First-principles data

Compound  Symmetry  Case  Functional  Remark  Result
rhombohedral KNbO3  R3m  Zn substituting for Nb, 1 in 7  r2SCAN  -  total spin magnetic moment of the cell 3 μ_B; highest spin moment of any atom 0.210 μ_B
tetragonal CaCs2H4  I4/mmm, No. 139  -  r2SCAN  -  hole effective mass mh* harmonically averaged over directions 1.145 mₑ
tetragonal AlGa2InSb4  I-4, No. 82  point defect V_In×, 32-atom cell  HSE06  -  theoretical width of the largest electronic gap close to EF 0.736 eV; theoretical E_gap (HOMO-LUMO) 0.000 eV
tetragonal manganese aluminum  P4/mmm, No. 123  point defect Pb_Al, 1 in 16  HSE06  doubtful: it includes the strain energy of another functional's geometry  substitution energy 1.62 eV
orthorhombic AlIn6Sb7  Imm2, No. 44  point defect V_Sb× (site 1 of 4), 28-atom cell, from the pure elements  mBEEF  doubtful: it includes the strain energy of another functional's geometry  defect formation energy 2.54 eV
triclinic As5In6Sb  P-1, No. 2  point defect In_As× (site 2 of 3), 24-atom cell  r2SCAN  -  D(E) averaged from about 0.4 eV below to about 0.4 eV above EF 0.388 states/eV per atom
tetragonal AlCu2Ni  P4/mmm, No. 123  -  r2SCAN+rVV10  -  D(E) averaged from about 0.4 eV below to about 0.4 eV above EF 0.398 states/eV per atom
beta-molybdenum diboride  R-3m, No. 166  point defect Br_B (site 1 of 2), 1 in 16  r2SCAN  -  lattice parameter a 3.085 Å; cell parameter along the c axis 21.14 Å; average bond length at the dopant site (3 nearest neighbors) 2.335 Å; ΔV/V (per-atom volumes) 6.184 %
hexagonal AuZn5  P-62m, No. 189  (10-10) slab, 4.1 Å film  HSE06  -  theoretical bandgap energy 0.00 eV
CsCl-type ruthenium monosilicide  Pm-3m, No. 221  point defect Rh_Si, 1 in 16  optB88-vdW  -  D(E) averaged from about 0.4 eV below to about 0.4 eV above EF 0.265 states/eV per atom
Hf4C2SiGe  P-6m2  -  PBEsol  -  elastic stiffness constant C33 300.7 GPa; elastic stiffness constant C44 126.6 GPa; isotropic Poisson ratio (VRH) 0.235; polycrystalline longitudinal sound velocity 5.263 km s⁻¹; polycrystalline shear wave velocity 3.096 km s⁻¹; ΘD (elastic) 411.3 K
tetragonal Ta4W3  I4/mmm, No. 139  -  HISS  -  D(E) averaged from about 0.4 eV below to about 0.4 eV above EF 0.693 states/eV per atom